DFT results

When Sb on Si's site in beta-Si3N4 in P63/m (net spin 0 μB at charge -1 and 1 μB at charge -2) is calculated with HISS (remark: it has rearranged away from the named sites; such values missed their lab check), the vertical photoionisation energy for electron release from charge state -2 is 2.15 eV and the vertical emission energy for recombination of a valence band hole with the defect in charge state -2 is 4.47 eV.

We ran DFT-HSE06 on an arsenic substitutional on oxygen (AsO) in beta-gallia in No. 12 (on the O site with 3 Ga neighbours at a mean 1.91 Å, net spin 0 μB at charge +3 and 1 μB at charge +2, in a metastable form at charge +3) (remark: it has rearranged away from the named sites; one charge is never the lowest (negative U); such energies were too low in their lab check) and found that its vertical photoionisation energy for electron release from charge state +2 is 3.64 eV.

We ran DFT-r2SCAN on a rhodium interstitial (Rh_i) in monoclinic hafnium dioxide (net spin 1 μB at charge 0 and 0 μB at charge -1) (remark: one charge is never the lowest (negative U); such energies were too low in their lab check) and found that its vertical photoionisation energy for electron release from charge state -1 is 2.58 eV.

We ran DFT-HSE06 on S on Si's site in 4H-SiC in P63mc (on the quasi-cubic site of Si, net spin 0 μB at charge 0 and 1 μB at charge -1, in a metastable form at charge 0) (remark: such energies were too low in their lab check) and found that its vertical photoionisation energy for electron release from charge state -1 is 0.78 eV and its vertical emission energy for recombination of a valence band hole with the defect in charge state -1 is 2.36 eV.